substitutional Mo on the Al site of the Σ9(221)[1-10] symmetric tilt grain boundary in CsCl-type NiAl, 4.06 solute atoms/nm²
functional: r²SCAN
remark: a lower structure may exist
shortest Mo-Ni distance: 2.46 Å
shortest Mo-Al distance: 2.67 Å
Bader charge of the Mo solute: 0.17 e
expansion normal to the boundary, relative to the clean one: -0.07 Å